At the r²SCAN+SOC level, ZnCu5Au4 (100) in C2/m, monoclinic (13.4 Å slab) shows a work function Φ of 4.72 eV.
At the hybrid DFT (HSE06) level, Al6Zn2Ni (10-10) in P-62m, hexagonal (6.0 Å slab) shows a work function Φ of 4.50 eV.